rock salt SnAs in Fm$\bar{3}$m, (110) facet by r²SCAN => work function φ 4.6 eV
Li4PtIn in P6/mmm, (11-20) surface by r²SCAN => work function φ 3.5 eV
rhombohedral BaCu$_4$As$_2$ in R$\bar{3}$m, (10$\bar{1}$4) facet by r²SCAN => work function φ 3.5 eV
BaAl2 in Fd-3m, (211) surface by PBE => work function φ 3.0 eV